{"formula": "Ca6CrSO7", "sg": "F-43m", "xc": "GGA-PBEsol", "enthalpy of formation [eV/atom]": -2.55}
{"formula": "O1-nickel dioxide", "sg": "P-3m1", "xc": "HSE", "computed energy band gap [eV]": 2.48}